Calculated properties

Crystal & Space group & Case & Functional & Result \\
\hline
rhombohedral PbSiCTe & R3m & at 1 GPa & r2SCAN+rVV10 & volume per atom 26 A^3/atom \\
trigonal MgCdHgSe$_{3}$ & P3m1 & - & r2SCAN meta-GGA & compression modulus 50 GPa \\